DFT results

Pd5PtZn6 in Immm | r²SCAN | absorption of a small sphere in water (400 to 700 nm): 27 μm²/μm³ | absorption of a small sphere in water (700 to 1350 nm): 4.3 μm²/μm³
La$_3$Mg$_3$IrIn$_2$ in P$\bar{6}$2m | r²SCAN | energy of formation: -0.54 eV per atom
Ba$_4$YNp$_3$O$_{12}$ in C2/m | r2SCAN+U | energy of formation: -3.44 eV per atom
Tm(SeO$_3$)F in P2$_1$/c | r²SCAN | electrons per atom (filled shells, Tm 5d): 1.1 | band centre from the valence band top (filled shells, Tm 5d): -3.69 eV | electrons per atom (filled shells, Se 4p): 2.1 | band centre from the valence band top (filled shells, Se 4p): -4.72 eV | electrons per atom (filled shells, O 2p): 4.9 | band centre from the valence band top (filled shells, O 2p): -2.63 eV